DFT results

Crystal; System; Theory; Remark; Core-level Cl 2p3/2 binding energy (from the vacuum level of the adsorbate-free surface, calibrated to one measured line) [eV]
fluorinated monoclinic HfO2(-111) with a surface F density of 18.3 × 10¹⁴ cm⁻²; Cl atom (bonded to Ti, and to Hf of the surface) of intact adsorbed TiCl4, θ = 0.76 nm⁻²; HSE06 ΔSCF on r²SCAN+rVV10 geometries; "its lab check passed, but had no case like this; the surface is metastable, as it has a lower form; partly dissociated, with a bond stretched by over 18%; a bond of the surface opens"; 205.46